Calculated properties

Q: What does r2SCAN+D3(BJ) give for KrF2 [Fm-3m]?
A: The electronic density of states near the Fermi level (within about 0.2 eV) is 3.044 states/eV per atom, the average Fermi velocity is 0.912 10⁵ m/s and the total-energy difference E − E_P42/mnm is 829.8 meV per atom.

Task: estimate the HSEsol result for 1T-ZrTe2 [P-3m1] (+1.6% uniaxial strain along [1-100]).
Answer: electronic density of states near the Fermi level (within about 0.2 eV) 0.132 states/eV per atom

Task: estimate the SCAN result for tetragonal Ti5RuFe4 [P4/mmm, #123] (+2.4% uniaxial strain along [110], other dimensions held).
Answer: electronic density of states near the Fermi level (within about 0.2 eV) 0.192 states/eV per atom

Q: What does GGA-PBEsol give for hexagonal YCo2In [P63/mmc, #194]?
A: The electronic density of states near the Fermi level (within about 0.2 eV) is 1.161 states/eV per atom, the DOS spin polarization near EF is -45.97 % and the largest local magnetic moment (spin contribution) is 1.000 μB.

Q: What does BEEF-vdW give for orthorhombic Pd5AuBi4 [Immm, #71] (at 4 GPa)?
A: The electronic density of states near the Fermi level (within about 0.2 eV) is 0.460 states/eV per atom.

Task: estimate the GGA-PBEsol result for tetragonal MgCu2WN4 [I-42m, #121] (-3% uniaxial strain along [100]).
Answer: electronic density of states near the Fermi level (within about 0.2 eV) 0.645 states/eV per atom, energy difference ΔE with respect to the unstrained lattice 2.489 meV per atom and stress along the uniaxial loading direction (positive for tension) -2.205 GPa

Q: What does r²SCAN give for orthorhombic TiOBr (titanium oxybromide) [Pmmn, #59]?
A: The electronic density of states near the Fermi level (within about 0.2 eV) is 0.544 states/eV per atom.

Q: What does WC give for monoclinic NiCu [C2, #5]?
A: The electronic density of states near the Fermi level (within about 0.2 eV) is 1.112 states/eV per atom and the largest local magnetic moment (spin contribution) is 0.241 μB.